Simulation summary

When NbOBrI (C2) is calculated with HSE06 hybrid DFT, the computed min. direct gap is 1.795 eV.
When a neutral N vacancy (next to 2 Mo and 4 Ti) in Ti4MoN5 (C2/m) (30-atom cell, from the pure elements) is calculated with MACE-MPA-0 (machine-learned potential), the formation energy E_f is 1.58 eV.
When Ni3Pd2 (C2/m) is calculated with GGA-PBE, the lattice parameter a is 8.763 Å, the b lattice parameter is 2.672 Å, the c-axis lattice parameter is 6.446 Å, the density is 10.09 g/cc, the mean nearest-neighbor separation is 2.545 Å and the ∠(a, c) of the conventional cell is 121.9 deg.
We ran r2SCAN meta-GGA on AlSc2N3 (P-3m1) and found that its computed maximum bandgap in the neighbourhood of the Fermi energy is 0.723 eV and its computed energy gap between occupied and unoccupied states is 0.723 eV.
We ran r2SCAN meta-GGA on a neutral Nb vacancy (site 2 of 2) in Ti4Nb3Al9 (P4/mmm) (32-atom cell, from the pure elements) and found that its formation energy E_f is 1.97 eV.
When a neutral Si-on-Ge antisite (site 8 of 11) in Ge11Si (P3m1) (48-atom cell, Si-rich) is calculated with r2SCAN meta-GGA (remark: doubtful: it includes the strain energy of another functional's geometry), the formation energy E_f is 0.14 eV.
We ran GGA-PBEsol on the (11-20) face of scandium aluminate (ScAlO3) (R3c) (d_slab = 5.1 Å) and found that its mean nearest-neighbor separation is 1.883 Å, its slab thickness between the outermost nuclei is 4.179 Å and its shortest interatomic distance is 1.796 Å.
When a (100)-oriented Ag2Mo3 surface (C2/m) (d_slab = 20.4 Å) is calculated with r2SCAN meta-GGA, the mean nearest-neighbor separation is 2.558 Å, the slab thickness between the outermost nuclei is 18.31 Å and the shortest interatomic distance is 2.379 Å.
We ran HSEsol on the (010) surface of AlNbO4 (Pnc2) (11.5 Å film) and found that its computed band gap E_g is 4.47 eV.
We ran HSE06@PBE on a (100)-oriented GeHfO4 surface (Cmmm) (d_slab = 6.6 Å) and found that its computed band gap E_g is 3.25 eV.
We ran MACE-MPA-0 (machine-learned potential) on Bi substituting for Cd (next to 1 S and 3 Se) in Cd2SSe (R3m) (under -3% of biaxial strain in the (0001) plane ({111} on the underlying cubic axes), 1 in 14) and found that its substitution energy E_sub is 1.35 eV.
We ran LAK on ordered Mg0.6Zn0.4S (I4/mmm) and found that its computed maximum bandgap in the neighbourhood of the Fermi energy is 1.390 eV and its computed energy gap between occupied and unoccupied states is 1.390 eV.
We ran PET-OMat-S+D3(BJ) (machine-learned potential) on a neutral P vacancy (5-fold site) in CuP2 (P21/c) (24-atom cell, P-rich) and found that its formation energy E_f is 2.42 eV.
We ran PET-OMat-S (machine-learned potential) on a (10-10)-oriented PtNi surface (R-3m) (d_slab = 4.7 Å) and found that its γ_surf is 1.93 J/m².
When a neutral yttrium vacancy (V_{Y}) (site 1 of 2) in NbTaY2O8 (C2) (calculated in a cell of 24 atoms) is calculated with r2SCAN meta-GGA, the avg. 1NN radial relaxation around the defect (+ outward, − inward) is 0.163 Å and the largest displacement of a host atom is 0.317 Å.
When a (11-20)-oriented MoHfN2 surface (P-6m2) (d_slab = 5.5 Å) is calculated with MACE-MPA-0 (machine-learned potential), the γ_surf is 1.10 J/m².
When mercury at the sodium position (Hg_{Na}) in ilmenite sodium bismuthate (R-3) (1/6 substitution) is calculated with LAK (remark: doubtful: it includes the strain energy of another functional's geometry), the substitution energy E_sub is 2.98 eV.
When the (11-20) surface of NiHg2CdPb2 (R-3m) (9.3 Å film) is calculated with GGA-PBEsol, the N(E) within ~0.2 eV of E_F is 0.529 states/eV per atom.
We ran GGA-PBE on a (110) slab of copper (Cu) (around 8 angstroms thick, outermost copper swapped out for gold) and found that its workfunction is 4.51 eV.
We ran GGA-PBEsol on a (11-20)-oriented Bh PtCo surface (P-6m2) (d_slab = 6.7 Å) and found that its workfunction is 5.00 eV.
When ordered W0.5Mo0.5N (Pmm2) is calculated with GGA-PBE, the lattice parameter a is 2.868 Å, the b lattice parameter is 2.877 Å and the c-axis lattice parameter is 4.980 Å.
We ran GGA-PBEsol on a neutral scandium vacancy (V_{Sc}) in TiSc2SiO7 (Cm) (calculated in a cell of 33 atoms) and found that its largest atomic spin magnetic moment is 0.412 μB.
We ran GGA-PBE on lacunar spinel Nb4GaSe8 (remark: doubtful) and found that its N(E) within ~0.4 eV of E_F is 0.474 states/eV per atom.
We ran r2SCAN meta-GGA on Ni2CoFe2 (I4/mmm) and found that its net spin moment is 1.69 μB/atom.
When tin at the indium position (Sn_{In}) in corundum-type indium oxide (1/16 substitution) is calculated with r2SCAN+rVV10, the computed maximum bandgap in the neighbourhood of the Fermi energy is 1.614 eV and the computed energy gap between occupied and unoccupied states is 0.000 eV. When undoped In2O3 (corundum (α), R-3c) is measured, the optical gap is 3.7 eV.
When Pb substituting for In in InGaMgO4 (R3m) (1 in 4) is calculated with r2SCAN meta-GGA, the computed energy gap between occupied and unoccupied states is 0.000 eV.
When hafnium at the titanium position (Hf_{Ti}) in titanium monosilicide (TiSi) (Cmmm) (dopant: Hf, 6.25%) is calculated with GGA-PBEsol, the N(E) within ~0.4 eV of E_F is 0.590 states/eV per atom.
When Al substituting for Si in tetragonal WSi2 (I4/mmm) (1 in 18) is calculated with GGA-PBEsol (remark: doubtful), the N(E) within ~0.4 eV of E_F is 0.161 states/eV per atom.
When the (110) surface of rock-salt BaS (Fm-3m) (13.3 Å film) is calculated with WC (remark: doubtful: it includes the strain energy of another functional's geometry), the γ_surf is 0.71 J/m².
We ran GGA-PBE on the (110) surface of zinc-blende AlP (F-43m) (15.5 Å film) and found that its conduction band minimum below the vacuum level is 4.46 eV.
We ran PBE0 on a neutral indium vacancy (V_{In}) (site 1 of 2) in GaIn2ScN4 (P3m1) (calculated in a cell of 32 atoms) (remark: doubtful) and found that its computed maximum bandgap in the neighbourhood of the Fermi energy is 0.983 eV.
We ran r2SCAN meta-GGA on a (100)-oriented Rb2SiBrI5 surface (I4mm) (d_slab = 11.8 Å) and found that its conduction band minimum below the vacuum level is 5.15 eV.